Simulation summary

DFT-r2SCAN gives a Ga atom (bonded to 5 O; 2.55 Å from the defect) at an O vacancy holding two H (charge +2; as one H on metal and a hydroxyl; the missing O was bonded to 3 Ga; nearest metals Ga at 2.0 Å, Ga at 2.1 Å, Ga at 2.3 Å, Ga at 2.8 Å and Ga at 3.1 Å) in amorphous oxide of In and Ga in the atomic ratio 1:2 (remark: not checked against measurements; a learned potential made the glass; without the cell's charged background, about 0.2 eV higher per unit of positive charge; with the core hole its sign may differ) an initial-state Ga 1s core-level shift (CLS) from the mean Ga binding energy in the defect-free film of 0.32 eV and a defect-induced initial-state shift in the Ga 1s binding energy of the same atom of 0.21 eV.
DFT-r2SCAN gives a Ga atom (bonded to 4 O; 3.42 Å from the defect) at an O vacancy (charge +2; the missing O was bonded to 3 Ga; nearest metals Ga at 1.6 Å, Ga at 2.3 Å, Ga at 3.0 Å, Ga at 3.2 Å and Ga at 3.3 Å) in amorphous phase of In-Ga-Zn-O with 1:4:1 cation stoichiometry (remark: not checked against measurements; a learned potential made the glass; includes a lasting rearrangement of the glass; without the cell's charged background, about 0.2 eV higher per unit of positive charge; with the core hole its sign may differ) an initial-state Ga 1s core-level shift (CLS) from the mean Ga binding energy in the defect-free film of 0.02 eV and a defect-induced initial-state shift in the Ga 1s binding energy of the same atom of -0.09 eV.
DFT-r2SCAN predicts that a Ga atom (bonded to 5 O; 2.77 Å from the defect) at an O vacancy holding one H (charge -1; as H on metal; the missing O was bonded to 3 In and 1 Ga; nearest metals Ga at 1.7 Å, In at 1.9 Å, In at 2.4 Å, In at 2.5 Å and In at 3.6 Å) in amorphous oxide of In and Ga in the atomic ratio 3:1 (remark: not checked against measurements; a learned potential made the glass; it may ionize in a larger cell; metals trap two of the electrons, and in HSE06 such forms are almost never as stable as charge +1; without the cell's charged background, about 0.2 eV higher per unit of positive charge; with the core hole its sign may differ) has an initial-state Ga 1s core-level shift (CLS) from the mean Ga binding energy in the defect-free film of -0.09 eV and a defect-induced initial-state shift in the Ga 1s binding energy of the same atom of -0.07 eV.
DFT-r2SCAN predicts that a Ga atom (bonded to 4 O; to 5 O without the defect; 2.44 Å from the defect) at an O vacancy holding two H (charge 0; as two H on metals; the missing O was bonded to 3 Ga; nearest metals Ga at 1.9 Å, Ga at 2.1 Å, Ga at 2.6 Å, Ga at 3.0 Å and Ga at 3.4 Å) in amorphous oxide of Ga and Zn in the atomic ratio 5:1 (remark: not checked against measurements; a learned potential made the glass; with the core hole its sign may differ) has an initial-state Ga 1s core-level shift (CLS) from the mean Ga binding energy in the defect-free film of -0.19 eV and a defect-induced initial-state shift in the Ga 1s binding energy of the same atom of 0.28 eV.
DFT-r2SCAN gives a Ga atom (bonded to 5 O; to 4 O without the defect; 3.94 Å from the defect) at interstitial H (charge +1; as a hydroxyl; nearest metals Ga at 2.4 Å, Zn at 2.4 Å, Ga at 2.6 Å, Ga at 3.1 Å and Ga at 3.3 Å) in amorphous oxide of Ga and Zn in the atomic ratio 2:1 (remark: not checked against measurements; a learned potential made the glass; without the cell's charged background, about 0.2 eV higher per unit of positive charge; with the core hole its sign may differ) an initial-state Ga 1s core-level shift (CLS) from the mean Ga binding energy in the defect-free film of 0.16 eV and a defect-induced initial-state shift in the Ga 1s binding energy of the same atom of 0.03 eV.
DFT-r2SCAN predicts that a Ga atom (bonded to 4 O; 3.95 Å from the defect) at an O vacancy (charge 0; the missing O was bonded to 1 In and 3 Zn; nearest metals In at 1.4 Å, Zn at 1.9 Å, Zn at 2.0 Å, Zn at 2.2 Å and Zn at 3.2 Å) in amorphous phase of In-Ga-Zn-O with 2:1:3 cation stoichiometry (remark: not checked against measurements; a learned potential made the glass; with the core hole its sign may differ) has an initial-state Ga 1s core-level shift (CLS) from the mean Ga binding energy in the defect-free film of -0.01 eV and a defect-induced initial-state shift in the Ga 1s binding energy of the same atom of -0.13 eV.
DFT-r2SCAN gives a Ga atom (bonded to 4 O; 3.08 Å from the defect) at an O vacancy holding one H (charge -1; as H on metal; the missing O was bonded to 3 Ga; nearest metals Ga at 1.4 Å, Ga at 1.5 Å, Ga at 2.6 Å, Ga at 2.8 Å and Ga at 3.4 Å) in amorphous form of Ga2O3 (remark: not checked against measurements; a learned potential made the glass; the structure isn't a minimum in HSE06; metals trap two of the electrons; without the cell's charged background, about 0.2 eV higher per unit of positive charge; with the core hole its sign may differ) an initial-state Ga 1s core-level shift (CLS) from the mean Ga binding energy in the defect-free film of 0.18 eV and a defect-induced initial-state shift in the Ga 1s binding energy of the same atom of -0.19 eV.
DFT-r2SCAN gives a Ga atom (bonded to 4 O; 4.00 Å from the defect) at an O vacancy with one H 3.9 Å away (charge -1; as H on metal; the missing O was bonded to 3 Ga; the metals nearest to the vacant site are Ga at 1.3 Å, Ga at 1.5 Å, Zn at 1.8 Å, Zn at 3.2 Å and Zn at 3.3 Å) in amorphous Ga-Zn oxide (Ga:Zn = 1:1) (remark: not checked against measurements; a learned potential made the glass; metals trap two of the electrons; without the cell's charged background, about 0.2 eV higher per unit of positive charge; with the core hole its sign may differ) an initial-state Ga 1s core-level shift (CLS) from the mean Ga binding energy in the defect-free film of -0.17 eV and a defect-induced initial-state shift in the Ga 1s binding energy of the same atom of 0.04 eV.
DFT-r2SCAN gives a Ga atom (bonded to 4 O and 1 H; to 4 O without the defect; 1.72 Å from the defect) at interstitial H (charge -1; as H on metal; nearest metals Zn at 1.7 Å, Ga at 1.7 Å, Ga at 2.7 Å, Zn at 2.8 Å and Zn at 3.1 Å) in amorphous oxide of Ga and Zn in the atomic ratio 1:2 (remark: not checked against measurements; a learned potential made the glass; usually not the lowest form at this charge; without the cell's charged background, about 0.2 eV higher per unit of positive charge; with the core hole its sign may differ) an initial-state Ga 1s core-level shift (CLS) from the mean Ga binding energy in the defect-free film of 0.20 eV and a defect-induced initial-state shift in the Ga 1s binding energy of the same atom of 0.11 eV.
DFT-r2SCAN predicts that a Ga atom (bonded to 5 O; 3.76 Å from the defect) at an O vacancy (charge +2; the missing O was bonded to 3 Ga; nearest metals Ga at 2.2 Å, Ga at 2.3 Å, Ga at 2.3 Å, Ga at 3.4 Å and In at 3.4 Å) in amorphous oxide of In and Ga in the atomic ratio 1:5 (remark: not checked against measurements; a learned potential made the glass; without the cell's charged background, about 0.2 eV higher per unit of positive charge; with the core hole its sign may differ) has an initial-state Ga 1s core-level shift (CLS) from the mean Ga binding energy in the defect-free film of 0.30 eV and a defect-induced initial-state shift in the Ga 1s binding energy of the same atom of 0.16 eV.
DFT-r2SCAN gives a Ga atom (bonded to 4 O; 3.80 Å from the defect) at interstitial H (charge -1; as H on metal; nearest metals Zn at 1.6 Å, Zn at 1.8 Å, Zn at 2.6 Å, Ga at 2.9 Å and Ga at 3.4 Å) in amorphous phase of In-Ga-Zn-O with 1:3:6 cation stoichiometry (remark: not checked against measurements; a learned potential made the glass; usually not the lowest form at this charge; includes a lasting rearrangement of the glass; without the cell's charged background, about 0.2 eV higher per unit of positive charge; with the core hole its sign may differ) an initial-state Ga 1s core-level shift (CLS) from the mean Ga binding energy in the defect-free film of 0.14 eV and a defect-induced initial-state shift in the Ga 1s binding energy of the same atom of 0.06 eV.
DFT-r2SCAN predicts that a Ga atom (bonded to 5 O; 3.74 Å from the defect) at an O vacancy with one H 3.2 Å away (charge -1; as H on metal; the missing O was bonded to 3 In and 1 Ga; the metals nearest to the vacant site are Ga at 1.7 Å, In at 1.8 Å, In at 2.5 Å, Ga at 3.6 Å and Ga at 3.7 Å) in amorphous In-Ga oxide (In:Ga = 1:1) (remark: not checked against measurements; a learned potential made the glass; metals trap two of the electrons, and in HSE06 such forms are almost never as stable as charge +1; without the cell's charged background, about 0.2 eV higher per unit of positive charge; with the core hole its sign may differ) has an initial-state Ga 1s core-level shift (CLS) from the mean Ga binding energy in the defect-free film of -0.13 eV and a defect-induced initial-state shift in the Ga 1s binding energy of the same atom of 0.14 eV.
DFT-r2SCAN gives a Ga atom (bonded to 4 O; 2.88 Å from the defect) at an O vacancy holding two H (charge +2; as one H on metal and a hydroxyl; the missing O was bonded to 2 Ga and 1 Zn; nearest metals Ga at 1.7 Å, Zn at 2.0 Å, Ga at 2.9 Å, Zn at 3.0 Å and Ga at 3.3 Å) in amorphous oxide of Ga and Zn in the atomic ratio 1:5 (remark: not checked against measurements; a learned potential made the glass; without the cell's charged background, about 0.2 eV higher per unit of positive charge; with the core hole its sign may differ) an initial-state Ga 1s core-level shift (CLS) from the mean Ga binding energy in the defect-free film of 0.76 eV and a defect-induced initial-state shift in the Ga 1s binding energy of the same atom of 0.74 eV.
DFT-r2SCAN predicts that a Ga atom (neighbours O at 1.80, 1.85, 1.85 and 1.86 Å; nearest metal In at 2.98 Å; 3.42 Å from the defect) at an O vacancy (charge +2; the missing O was bonded to 2 Ga and 1 Zn; nearest metals Ga at 1.7 Å, Ga at 2.3 Å, Zn at 2.5 Å, Ga at 3.4 Å and Zn at 3.7 Å) in amorphous phase of In-Ga-Zn-O with 2:3:1 cation stoichiometry (remark: not checked against measurements; a learned potential made the glass; includes a lasting rearrangement of the glass; without the cell's charged background, about 0.2 eV higher per unit of positive charge; with the core hole its sign may differ) has an initial-state Ga 1s core-level shift (CLS) from the mean Ga binding energy in the defect-free film of 0.01 eV and a defect-induced initial-state shift in the Ga 1s binding energy of the same atom of -0.29 eV.
DFT-r2SCAN predicts that a Ga atom (neighbours O at 1.87, 1.87 and 1.95 Å; H at 1.61 and 2.00 Å; nearest metal Zn at 3.17 Å; 1.61 Å from the defect) at an O vacancy holding two H (charge 0; as two H on metals; the missing O was bonded to 1 In, 1 Ga and 1 Zn; nearest metals Ga at 1.8 Å, Zn at 1.9 Å, In at 2.2 Å, Ga at 3.2 Å and Ga at 3.5 Å) in amorphous phase of In-Ga-Zn-O with 3:2:1 cation stoichiometry (remark: not checked against measurements; a learned potential made the glass; with the core hole its sign may differ) has an initial-state Ga 1s core-level shift (CLS) from the mean Ga binding energy in the defect-free film of 0.14 eV and a defect-induced initial-state shift in the Ga 1s binding energy of the same atom of 0.29 eV.
DFT-r2SCAN predicts that a Ga atom (bonded to 4 O; 2.41 Å from the defect) at interstitial H (charge -1; as a hydroxyl; nearest metals Ga at 2.4 Å, Zn at 2.4 Å, In at 2.7 Å, Ga at 3.0 Å and Ga at 3.0 Å) in amorphous phase of In-Ga-Zn-O with 1:3:2 cation stoichiometry (remark: not checked against measurements; a learned potential made the glass; metals trap two of the electrons, and in HSE06 such forms are almost never as stable as charge +1; without the cell's charged background, about 0.2 eV higher per unit of positive charge; with the core hole its sign may differ) has an initial-state Ga 1s core-level shift (CLS) from the mean Ga binding energy in the defect-free film of 0.32 eV and a defect-induced initial-state shift in the Ga 1s binding energy of the same atom of 0.12 eV.
DFT-r2SCAN predicts that a Ga atom (bonded to 4 O; 2.68 Å from the defect) at interstitial H (charge -1; as a hydroxyl; nearest metals In at 2.6 Å, In at 2.6 Å, In at 2.6 Å, Ga at 2.7 Å and Zn at 2.9 Å) in amorphous phase of In-Ga-Zn-O with 5:1:6 cation stoichiometry (remark: not checked against measurements; a learned potential made the glass; it may ionize in a larger cell; metals trap two of the electrons, and in HSE06 such forms are almost never as stable as charge +1; includes a lasting rearrangement of the glass; without the cell's charged background, about 0.2 eV higher per unit of positive charge; with the core hole its sign may differ) has an initial-state Ga 1s core-level shift (CLS) from the mean Ga binding energy in the defect-free film of 0.27 eV and a defect-induced initial-state shift in the Ga 1s binding energy of the same atom of 0.02 eV.
DFT-r2SCAN gives a Ga atom (bonded to 4 O; 3.05 Å from the defect) at an O vacancy with one H 4.1 Å away (charge +1; as H on metal; the missing O was bonded to 2 Ga and 1 Zn; the metals nearest to the vacant site are Zn at 2.0 Å, Ga at 2.5 Å, Ga at 3.3 Å, In at 3.6 Å and In at 3.7 Å) in low-density a-InGaZnO4 model with ρ = 4.75 g·cm⁻³ (remark: not checked against measurements; a learned potential made the glass; includes a lasting rearrangement of the glass; without the cell's charged background, about 0.2 eV higher per unit of positive charge; with the core hole its sign may differ) an initial-state Ga 1s core-level shift (CLS) from the mean Ga binding energy in the defect-free film of 0.03 eV and a defect-induced initial-state shift in the Ga 1s binding energy of the same atom of -0.35 eV.